Calculated properties

Within HSE, Sr3Au4Al2 in C2/m (remark: doubtful: it includes the strain energy of another functional's geometry) is found to have a ΔH_f of -0.65 eV/atom.
A neutral native barium interstitial in Ba2CaAu3Sn4 in P-4m2 (calculated in a cell of 30 atoms) was studied in WC, where its electronic DOS in a window of about ±0.4 eV centered on the Fermi energy equals 0.423 states/eV per atom.
Within GGA-PBEsol, a neutral O vacancy (site 1 of 2) in NaMgSO4F in C2/c (32-atom cell, from the pure elements) is found to have an E_f of 3.16 eV.
The (101) face of Au8Al in I4/mmm (7.2 Å thick layer) was studied in GGA-PBEsol, where its surface energy per unit area equals 1.17 J/m^2.
Within HISS+SOC, the (110) face of chalcopyrite CdSnSb2 (13.8 Å thick layer) is found to have an E_vac − E_CBM of 4.30 eV.
Within r2SCAN+D3(BJ), VSn2PtS8 in Cm is found to have a magnetic moment per atom of 0.08 μB/atom.
The (100) face of α-sodium monouranate (5.7 Å thick layer) was studied in HSE, where its calculated bandgap energy equals 4.05 eV.
CoPdSn2 in P-3m1 was studied in PET-OMat-S (machine-learned potential), where its V/N equals 18.9 Å³/atom.
The (100) face of Y2Cr2CSi2 in C2/m (8.5 Å thick layer) was studied in r²SCAN, where its mean NN distance equals 2.231 Å, its z_max − z_min of the slab's atomic positions equals 7.813 Å and its minimum interatomic distance equals 1.856 Å.
A sheet of VPtSe3Te in Pm (2 layers) was studied in r²SCAN (remark: doubtful), where its work function φ equals 5.37 eV.
The (110) surface of ScNi in Pm-3m (4.4 Å film) was studied in LDA, where its work function φ equals 3.44 eV.
Within GGA-PBEsol, Bi substituting for Pb in MgPbSn2Te4 in P2/m (1 in 4) (remark: doubtful: it includes the strain energy of another functional's geometry) is found to have a substitution energy of 0.71 eV.
Beryllium replacing cadmium in ilmenite cadmium metastannate in R-3 (site fraction 1/8) was studied in GGA-PBEsol, where its cell parameter a equals 5.427 Å, its c equals 15.10 Å, its ⟨d_NN⟩ (dopant site, 6-fold coordination) equals 2.378 Å and its relative variation of the volume per atom equals -1.018 %.
Within WC, neutral carbon at an interstitial site in ZnAl in P4/nmm (Al-rich case, periodic cell with 32 atoms) (remark: doubtful: it includes the strain energy of another functional's geometry) is found to have an E_f of 1.35 eV.
Within r²SCAN, a neutral gold vacancy (site 4 of 4) in Au8In3 in C2/m (calculated in a cell of 33 atoms) is found to have a mean radial displacement of the defect's first coordination shell (positive outward) of -0.080 Å and a largest displacement of a host atom of 0.150 Å.
Within SG4, tin replacing gallium in SrAg3Ga2 in P6/mmm (site fraction 1/12) is found to have an electronic DOS in a window of about ±0.4 eV centered on the Fermi energy of 0.453 states/eV per atom.